Calculated properties

r2SCAN+rVV10 predicts that Ba2P7Cl (P21/m) has a magnetization M of 0.0 μB/atom.
r2SCAN+rVV10 gives Na$_3$SmBr$_6$ (R$\bar{3}$, #148) a formation energy per atom of -1.9 eV/atom.
r²SCAN gives Sr2BiGaO6 (R-3) a magnetization M of 0.0 μB/atom.
r²SCAN gives Ti$_3$CuAl$_8$ (P4/mmm, #123) a ρ of 3.87 g/cc, a crystal binding energy relative to isolated atoms of 4.32 eV/atom and a density of states at the Fermi level of 0.37 per eV per atom.
Our DFT code (PBE) gives Ir(111) at −2% strain, 400 °C a d-band center of -2.46 eV, a minimum site-exchange energy with the second layer of 0.00 eV, a C–O stretching wavenumber of CO adsorbed at a top site of 2053 1/cm and a CO coverage θ of 0.25 ML.
r2SCAN, with faces that PET-OMat relaxed and DFT didn't gives USiS (P4/nmm, #129) a formation energy ΔE$_f$ of a 5 nm nanocrystal, based on slabs optimized with a machine-learning force field alone of -1.048 eV/atom.
r²SCAN gives Zr2CoAg2 (I4/mmm) a ρ of 8.43 g/cc, a decomposition energy (negative if stable) of 37 meV/atom, a crystal binding energy relative to isolated atoms of 4.51 eV/atom and a density of states at the Fermi level of 0.45 per eV per atom.
VASP (LDA) predicts that {Ca$_7$Sr$_3$Lu$_2$}[Sc$_6$Mg$_2$](Si$_{12}$)O$_{48}$:Ce phosphor has a lattice parameter a of the host crystal of 12.117 Å, an E$_{em}$ of 2.412 eV and a phonon-induced line width at room temperature of 227 meV.
r2SCAN+rVV10 gives Sc2S3-type Lu$_2$Se$_3$ a V/N of 27 Å^3/atom.
r2SCAN+U gives CoAl3O6 (R-3) a V/N of 9 Å^3/atom.
an estimate of Eu²⁺'s light (r2SCAN+U ΔSCF and a learned potential's force constants) predicts that monticellite (CaMgSiO$_4$) (Pnma, #62) has an estimated Stokes shift of divalent europium luminescence of 0.48 eV and an est. emission FWHM (Eu²⁺, 300 K) of 305 meV.
r²SCAN predicts that Ba2Zn(BO3)2 (R-3m) has a theoretical band-gap energy of 4.5 eV.